Computed values

Formula	System	Method	Remark	Result
zincblende SiGe	F–vacancy complex (Fᵢ–V_Ge), an ordered alloy, in its lowest form at each charge	hybrid DFT (HSE06)	not checked against measurements	ΔE_f (q = -2, E_F = E_VBM) at a hydrostatic volume change ΔV/V_0 = -1.5% -32 meV; ΔE_f (q = -2, E_F = E_VBM) at a hydrostatic volume change ΔV/V_0 = +1.5% 15 meV; formation enthalpy change of the defect in charge state -2 with uniaxial loading along [110] to -1% strain, preferred orientation, Fermi energy at the valence-band edge -249 meV; formation enthalpy change of the defect in charge state -2 with uniaxial loading along [110] to +1% strain, preferred orientation, Fermi energy at the valence-band edge -123 meV
amorphous InGaZnO₄	Zn atom (neighbours O at 1.98, 1.98, 2.02 and 2.05 Å; nearest metal Ga at 2.98 Å; 2.67 Å from the defect) at an O vacancy (charge +2; the missing O was bonded to 1 In, 1 Ga and 1 Zn; nearest metals Ga at 2.3 Å, In at 2.5 Å, Zn at 2.7 Å, Ga at 2.7 Å and Ga at 3.2 Å)	HSE06 on r²SCAN geometries	such values missed their lab check; a learned potential made the glass	C_Q(⁶⁷Zn) 48.6 MHz; EFG asymmetry parameter η 0.16
low quartz (silicon(IV) oxide)	Cu–B complex (Cuᵢ–B_Si), charge +1, spin 1/2, about C1 symmetry	PBEsol on HSE06 geometries	-	combined contribution of all boron atoms to the net spin magnetisation 0.00 electrons; combined contribution of all copper atoms to the net spin magnetisation 0.60 electrons; combined contribution of all oxygen atoms to the net spin magnetisation 0.40 electrons; combined contribution of all silicon atoms to the net spin magnetisation 0.01 electrons
Ce:ZrO₂ in the antipolar Pbca phase, 25 cation% Ce	stress-free, one quasi-random Zr24Ce8O64 cell	DFT (r2SCAN)	not checked against measurements; the polar phase is strongly distorted	ΔE vs. Pca2_1 6.1 meV per formula unit